First-principles data

crystal; space group; system; theory; remark; result
diamond-cubic Ge; Fd-3m; C on Ge's site next to interstitial H, at the measured lattice, charge -1, C3v symmetry; r²SCAN; -; "bond length C-H (at the defect, 64-site cell, one k-point) 1.105 Å; net spin moment 0 μB"
Si dangling bond back-bonded to two Si and one O near the interface of the ZrO₂/SiO₂/Si(001) stack; -; bottom interface Si(001)/SiO₂, no. 4, 0.5 Å on the Si side; HSE06; one site in one model; "net spin moment (charge state -1) 0.00 μB; length of the Si atom's shortest bond, to O (charge state -1) 1.697 Å; intrinsic atomic orbital (IAO) charge of the Si atom (charge state -1) 0.20 e"
HI* → H* + I* on Al/Sc-terminated Al₃Sc(111); -; -; harmonic transition-state theory on RPBE//rev-vdW-DF2; the saddle is mainly another motion than the bond's breaking; "log10 of the forward rate constant in s⁻¹ (200 °C) 12.2; log10 of the forward rate constant in s⁻¹ (300 °C) 12.4; log10 of the forward rate constant in s⁻¹ (400 °C) 12.5; log10 of the backward rate constant in s⁻¹ (300 °C, per site at unit coverages) -1.6; log10 of the reaction probability per collision from the gas (300 °C) -1.6"
an O vacancy near the interface of amorphous Al2O3 on β-Ga2O3(-201); -; 4.4 Å into the amorphous Al2O3 from interface 2, at a site bonded to 3 Al, Fermi level at the VBM of β-Ga2O3, against O2 molecules; HISS; "one site in one model; a nearby site is lower; a lower state of another sort isn't counted; a lower structure may be missing; not checked against measurements"; formation energy (charge +2) -3.18 eV
two-atom system of uncharged Br and Nb in free space; -; lowest electronic state found, unrestricted calculation; scalar-relativistic ωB97M-V; unlike r2SCAN's; "net number of unpaired spins (0.3 Å apart) 2; net number of unpaired spins (1.3 Å apart) 2; net number of unpaired spins (1.4 Å apart) 2; net number of unpaired spins (1.5 Å apart) 2; net number of unpaired spins (1.6 Å apart) 2; net number of unpaired spins (1.8 Å apart) 2"
OH-terminated amorphous Al₂O₃ (7.2 OH nm⁻²); -; "surface Al atom (bonded to 5 O, and to O of the adsorbate; 2.0 Å below the adsorbate-free surface's top heavy atom) beside intact adsorbed HCHO, at a coverage of 0.90/nm²"; r²SCAN+rVV10; "one small patch, and a learned potential made the glass; the surface is metastable, as it has a lower form; at best metastable, as a reacted form is lower"; "shortest bond length Al-O 1.83 Å; longest bond length Al-O 2.05 Å; bond length Al-O (to the adsorbate) 2.02 Å"
Ca-Hg compound Ca₅Hg₃; I4/mcm, #140; DFT-r2SCAN optimised crystal structure; PBEsol + Boltzmann transport with a constant mean free path; the same calculation in r2SCAN missed its lab check; "apparent carrier density from the size of the mean Hall coefficient at 295 K 4.62 ×10²² cm⁻³; Hall mobility at 295 K per nm of mean free path 0.600 cm²/(V s)"
w-GaN:Yb with Yb at 33.3% of cation sites; -; zero pressure, one Ga₃₂Yb₁₆N₄₈ SQS; PBEsol; the same calculation in r2SCAN+rVV10 missed its lab check; "optical permittivity perpendicular to c 6.34; optical permittivity along c 6.51"
free-standing (-111) slab of monoclinic (P21/c) Hf₀.₅Zr₀.₅O₂ with 8 cation layers; -; Hf planes alternating with Zr planes, no capping or adsorbates; r²SCAN+rVV10; not checked against measurements; spacing between cation layers 7 and 8 (counted from the face with the higher vacuum level) 3.165 Å
a-Ga₂O₃; -; "O atom (bonded to 3 Ga; to 4 Ga without the defect; 3.39 Å from the defect) at interstitial H (charge +1; as a hydroxyl; nearest metals Ga at 2.4 Å, Ga at 2.4 Å, Ga at 2.7 Å, Ga at 2.7 Å and Ga at 2.7 Å)"; LAK on r²SCAN geometries; "such values missed their lab check; a learned potential made the glass"; quadrupole coupling C_Q of ¹⁷O -4.77 MHz
H-passivated Si₀.₇₅Ge₀.₂₅(001)-(2×1) strained to the Si lattice constant (−1.0%); -; "reaction SiH4(g) + H* → SiH3* + H2(g) (exchange with a surface group; the molecule's Si atom gives one of its own H atoms to the leaving group, and takes the surface's) at a surface Si atom, 2.36 nm² simulation cell"; r²SCAN+rVV10; one random arrangement of the alloy; "length of the new Si-Si bond in the product 2.33 Å; length of the new Si-H bond in the product 1.49 Å"
amorphous ternary oxide containing gallium and zinc in a mole ratio of 1 to 2; -; Ga atom (bonded to 4 O at 1.84 to 1.89 Å), pristine structure from quench run 1; r²SCAN; "such values missed their lab check; a learned potential made the glass"; "quadrupole coupling C_Q of ⁷¹Ga -21.9 MHz; field-gradient asymmetry η 0.87"
Cl at an interstitial site in amorphous In-Ga-Zn oxide (In:Ga:Zn = 1:3:2 at. ratio); -; average over sites, Fermi energy at the conduction band bottom, with respect to ½Cl₂; HSE06; "a learned potential made the glass; not checked against measurements"; formation energy (charge -1) -0.91 eV
4H-SiC; -; Mg–H complex (Mg_Si–Hᵢ), 4H polytype, charge +1, spin 1, on the quasi-cubic site of Si, about Cs symmetry, nucleus: Si with 4 C at 1.87 to 1.89 Å, 1.87 Å from the atom with the most spin, mean of 2 alike; PBEsol on HSE06 geometries; the isotropic part lacks core polarization; "isotropic ²⁹Si hyperfine coupling a 6.54 MHz; axial ²⁹Si hyperfine coupling b (A∥ = a + 2b) -0.61 MHz"
amorphous 1:1:4 indium-gallium-zinc oxide; -; "Zn atom (bonded to 4 O; 2.79 Å from the defect) at an O vacancy (charge 0; the missing O was bonded to 4 Zn; nearest metals Zn at 1.7 Å, Zn at 1.8 Å, Zn at 2.0 Å, Zn at 2.1 Å and Zn at 2.8 Å)"; r²SCAN; "such values missed their lab check; a learned potential made the glass"; "quadrupole coupling C_Q of ⁶⁷Zn 16.3 MHz; field-gradient asymmetry η 0.52"
a Si dangling bond (backed by two C and one N) near the interface of nitrided SiO2 on 4H-SiC(11-20); -; 0.6 Å into the 4H-SiC from interface 1, total charge 0, reaction: Si• + HCl → Si-Cl + H; HSE06; "one path at one site in one model; the start is hardly a minimum; the reactants have a lower arrangement; the products have a lower arrangement; not checked against measurements"; reaction energy (final less initial state) -0.42 eV
clean m-HfO₂(001); -; etch step CF4(g) → CF3 (on 1 Hf and 1 O) + F (on 2 Hf) (CF4 breaking its C-F bond), in-plane supercell area: 1.06 nm2; r²SCAN+rVV10; the surface is metastable, as it has a lower form; "Bader charge of the reacting Hf atom at the transition state 2.71 e; Bader charge of the reacting O atom at the transition state -1.25 e; Bader charge of the reacting C atom at the transition state 2.53 e; Bader charge of the reacting F atom at the transition state -0.72 e"
Ti; P6₃/mmc, #194; pure shear stress on the (0001) plane in the [1-100] direction; r²SCAN; in r2SCAN the structure is unstable, or nearly so, even before it's strained; "distance between the Ti-Ti neighbours that the load stretches most (at 0% shear strain) 2.872 Å; distance between the Ti-Ti neighbours that the load stretches most (at 1.4% shear strain) 2.892 Å; distance between the Ti-Ti neighbours that the load stretches most (at 3.5% shear strain) 2.922 Å; distance between the Ti-Ti neighbours that the load stretches most (at 7% shear strain) 2.973 Å; distance between the Ti-Ti neighbours that the load stretches most (at 10.5% shear strain) 3.026 Å; distance between the Ti-Ti neighbours that the load stretches most (at 14% shear strain) 3.079 Å"
a Si dangling bond (backed by two O and one Ge) with added Cl near the interface of SiO2 on Ge(001); -; 1.1 Å into the amorphous SiO2 from interface 2; HISS; "one site in one model; the site was built around H, so may be tight; a lower structure may be missing; not checked against measurements"; "binding energy (positive if bound) relative to a free Cl atom (Fermi level at the VBM of Ge) 3.07 eV; binding energy (positive if bound) relative to a free Cl atom (Fermi level at mid-gap of Ge) 3.53 eV; binding energy (positive if bound) relative to a free Cl atom (Fermi level at the CBM of Ge) 4.00 eV"
nickel silicide NiSi₂; Fm-3m, #225; free-standing (111) nanofilm (thickness 0.93 nm), slab of 9 atomic layers cleaved to leave Si 0.78 Å above the underlying Ni plane on each face; RPBE on rescaled r²SCAN geometries; this method missed its lab check on elements' work functions; work function 4.44 eV
amorphous Si₃N₄ with surface densities of 4.3 NH₂ and 4.3 NH per nm²; -; "dichlorobis(cyclopentadienyl)hafnium adsorbed on a full inhibitor layer of acetylacetone (enol) (bound by Hacac + NH2* → C5H7O2* + NH3; 3.4 per nm²), 1.16 nm² periodic slab model"; transition-state theory on HSE06-D3(BJ)//r²SCAN+rVV10; "not checked against measurements; one patch of a glass that a learned potential made; the slab has a lower form; with estimated vibrations"; "Arrhenius activation energy of molecular desorption (250 °C) 0.70 eV; log10 of the rate constant of molecular desorption in s⁻¹ (150 °C) 9.3; log10 of the rate constant of molecular desorption in s⁻¹ (250 °C) 10.9; log10 of the rate constant of molecular desorption in s⁻¹ (350 °C) 12.0"
nickel silicide NiSi; Pnma, #62; Y incorporated on the Ni sublattice (Y_Ni); r²SCAN; -; "Bader charge of Y 1.50 e; magnetic moment of Y 0.0 μB; relaxation volume 21.5 Å³; shortest Y-Ni distance 2.63 Å; shortest Y-Si distance 2.67 Å"
surface decomposition of CH₃C(CH)CH* to CH₃C(C)CH* + H* on the Si termination of Mo₃Si(110); -; -; harmonic transition-state theory on optB88-vdW//rev-vdW-DF2; the same calculation in rev-vdW-DF2 missed its lab check on barriers; "log10 of the forward rate constant in s⁻¹ (200 °C) 5.2; log10 of the forward rate constant in s⁻¹ (300 °C) 6.5; log10 of the forward rate constant in s⁻¹ (400 °C) 7.4; log10 of the backward rate constant in s⁻¹ (300 °C, per site at unit coverages) 9.8"
otherwise H-terminated Ge(001)-(2×1); -; "reaction Si2H6(g) → Si2H5* + H* (dissociative adsorption; Si2H5 goes to the Ge atom and H to the Sn atom) at the two atoms of one dimer (bare Ge and bare Sn), 2.56 nm² simulation cell"; transition-state theory on r²SCAN+rVV10; "this method missed its lab check on barriers; a lower path may exist"; "log10 of the rate of crossing the barrier in s⁻¹ (from the gas at 1 Torr, per free site, 300 °C) -1.0; log10 of the rate of crossing the barrier in s⁻¹ (from the gas at 1 Torr, per free site, 400 °C) -0.5; log10 of the rate of crossing the barrier in s⁻¹ (from the gas at 1 Torr, per free site, 500 °C) -0.1; log10 of the rate constant of crossing the barrier in s⁻¹ (from the adsorbed state, 300 °C) 6.0; log10 of the rate constant of crossing the barrier in s⁻¹ (from the adsorbed state, 400 °C) 7.0; log10 of the rate constant of crossing the barrier in s⁻¹ (from the adsorbed state, 500 °C) 7.7"